Simulation summary

1. AsBi$_{2}$Se in R-3m: GGA-PBEsol (remark: without LO-TO splitting) highest optical phonon frequency at Γ 145 1/cm
2. Cu$_{5}$Ni$_{6}$Ta in P2/m: GGA-PBEsol (remark: without LO-TO splitting) highest optical phonon frequency at Γ 277 1/cm
3. As$_{2}$MoTa in P-3m1: GGA-PBEsol (remark: without LO-TO splitting) highest optical phonon frequency at Γ 275 1/cm
4. CdZn2Te3 in Imm2: PET-OMat-S (machine-learned potential) (remark: without LO-TO splitting) highest optical phonon frequency at Γ 168 1/cm
5. Mo$_{2}$S$_{5}$Se$_{5}$W$_{3}$ in Cm: MACE-MPA-0+D3(BJ) (machine-learned potential) (remark: without LO-TO splitting) highest optical phonon frequency at Γ 424 1/cm
6. CoMnRhTi in F-43m: MACE-MPA-0 (machine-learned potential) (remark: without LO-TO splitting) highest optical phonon frequency at Γ 237 1/cm
7. Ga$_{2}$SSe$_{2}$ in Cm: GGA-PBEsol (remark: without LO-TO splitting) highest optical phonon frequency at Γ 335 1/cm
8. Ag$_{2}$La$_{4}$O in I4/mmm: MACE-MPA-0 (machine-learned potential) (remark: without LO-TO splitting) highest optical phonon frequency at Γ 218 1/cm
9. Ni3In2 in P63/mmc: GGA-PBEsol (remark: without LO-TO splitting) highest optical phonon frequency at Γ 261 1/cm
10. Ca$_{2}$IrZn$_{6}$ in P-3m1: PET-OMat-S (machine-learned potential) (remark: without LO-TO splitting) highest optical phonon frequency at Γ 218 1/cm
11. AsIn$_{2}$Pd$_{3}$ in Cmc2$_{1}$: PET-OMat-S (machine-learned potential) (remark: without LO-TO splitting) highest optical phonon frequency at Γ 228 1/cm
12. CNbTi$_{2}$ in C2/m: GGA-PBEsol (remark: without LO-TO splitting) highest optical phonon frequency at Γ 659 1/cm
13. Co$_{4}$Pt in I4/m: PET-OMat-S (machine-learned potential) (remark: without LO-TO splitting) highest optical phonon frequency at Γ 234 1/cm
14. WCoNi2 in I4/mmm: PET-OMat-S (machine-learned potential) (remark: without LO-TO splitting) highest optical phonon frequency at Γ 265 1/cm
15. In$_{2}$Se$_{5}$ in I4/m: PET-MAD-S 1.6 (machine-learned potential) (remark: without LO-TO splitting) highest optical phonon frequency at Γ 238 1/cm
16. In$_{3}$Sn in I4/mmm: MACE-MPA-0 (machine-learned potential) (remark: doubtful: it relaxed to a cell whose proportions differ from the given one's by over 8%; without LO-TO splitting) highest optical phonon frequency at Γ 105 1/cm
17. Mn$_{2}$S$_{4}$V in C2/m: GGA-PBEsol (remark: without LO-TO splitting) highest optical phonon frequency at Γ 376 1/cm
18. Al$_{11}$Cu in C2/m: EAM (force field) (remark: without LO-TO splitting) highest optical phonon frequency at Γ 294 1/cm
19. AuBaScTe$_{3}$ in P2$_{1}$/m: PET-OMAD-S (machine-learned potential) (remark: without LO-TO splitting) highest optical phonon frequency at Γ 227 1/cm
20. Br$_{6}$Cs$_{2}$Ta in P-3m1: WC (remark: without LO-TO splitting) highest optical phonon frequency at Γ 211 1/cm
21. HfS$_{3}$SeZr in C2/m: MACE-MPA-0+D3(BJ) (machine-learned potential) (remark: without LO-TO splitting) highest optical phonon frequency at Γ 321 1/cm
22. FeCoGaSi in F-43m: r²SCAN (remark: without LO-TO splitting) highest optical phonon frequency at Γ 311 1/cm
23. BaSe$_{2}$Te in C2/c: GGA-PBEsol (remark: without LO-TO splitting) highest optical phonon frequency at Γ 197 1/cm
24. Br$_{6}$CsSbSn in P312: r²SCAN (remark: without LO-TO splitting) highest optical phonon frequency at Γ 169 1/cm